DFT results

RbAcSe₂ in P6₃/mmc, with the lattice vectors of RbAcTe₂ by r²SCAN+D4 => wavenumber of the lowest-lying optical phonon at the Brillouin zone centre (negative if imaginary) 13.48 cm^-1, mean high-frequency relative permittivity 4.131, directionally averaged long-wavelength refractive index 2.032, ne − no -0.240
Ge₅SSe₂Te₂ in R3m, (0001) biaxial strain, ε = +1% by PET-OMat-S (machine-learned potential) => wavenumber of the lowest-lying optical phonon at the Brillouin zone centre (negative if imaginary) 33.70 cm^-1
NbRu2Al in Fm-3m, +0.8% uniaxial strain along [001] by SevenNet-0 (machine-learned potential) => wavenumber of the lowest-lying optical phonon at the Brillouin zone centre (negative if imaginary) 26.32 cm^-1
LaIr₂In₂ in I4/mmm by MACE-MPA-0 (machine-learned potential) => wavenumber of the lowest-lying optical phonon at the Brillouin zone centre (negative if imaginary) -39.86 cm^-1
Mg₆LaHf in P4/mmm by PBEsol => wavenumber of the lowest-lying optical phonon at the Brillouin zone centre (negative if imaginary) 40.10 cm^-1, phonon-limited basal-plane resistivity at 300 K 32.96 μΩ cm, c-axis electron-phonon resistivity at 300 K 28.40 μΩ cm, λ 0.334, average distance an electron travels between collisions at 300 K 6.521 nm
RbK₂LaCl₆ in R3 by r²SCAN => wavenumber of the lowest-lying optical phonon at the Brillouin zone centre (negative if imaginary) 52.47 cm^-1, mean high-frequency relative permittivity 2.323, directionally averaged long-wavelength refractive index 1.524, ne − no -0.006
MgLa₃Y₂ in P4/mmm, uniaxial strain ∥ [110]: +0.75% by MACE-MPA-0 (machine-learned potential) => wavenumber of the lowest-lying optical phonon at the Brillouin zone centre (negative if imaginary) 50.19 cm^-1
K₂LaBiTe₄ in P2/m by PET-MAD-S 1.6 (machine-learned potential) => wavenumber of the lowest-lying optical phonon at the Brillouin zone centre (negative if imaginary) 34.59 cm^-1
Al₅AsSb₄ in R3m, uniaxial strain ∥ [11̄00]: +2% by PBEsol => wavenumber of the lowest-lying optical phonon at the Brillouin zone centre (negative if imaginary) 37.01 cm^-1
TiW2RuN2 in Imm2 by PBEsol => wavenumber of the lowest-lying optical phonon at the Brillouin zone centre (negative if imaginary) 102.5 cm^-1, λ 0.522, average distance an electron travels between collisions at 300 K 3.253 nm
NiPtCu8 in P2/m by SevenNet-l3i5 (machine-learned potential) => wavenumber of the lowest-lying optical phonon at the Brillouin zone centre (negative if imaginary) 50.19 cm^-1
Ti8CN in Fm-3m by HSE06 => wavenumber of the lowest-lying optical phonon at the Brillouin zone centre (negative if imaginary) -167.8 cm^-1
2H-YCuO₂ by r²SCAN => wavenumber of the lowest-lying optical phonon at the Brillouin zone centre (negative if imaginary) 38.56 cm^-1, mean high-frequency relative permittivity 4.637, directionally averaged long-wavelength refractive index 2.153, ne − no -0.156
NbPd2Al in P4/mmm, at 2 GPa by MACE-MPA-0 (machine-learned potential) => wavenumber of the lowest-lying optical phonon at the Brillouin zone centre (negative if imaginary) 106.4 cm^-1
NiPd2Zn in Fm-3m by optB88-vdW => wavenumber of the lowest-lying optical phonon at the Brillouin zone centre (negative if imaginary) 135.7 cm^-1
Ti₄RuPd in P4/mmm, -3% biaxial strain in (001), no Poisson relaxation by HISS => wavenumber of the lowest-lying optical phonon at the Brillouin zone centre (negative if imaginary) 117.7 cm^-1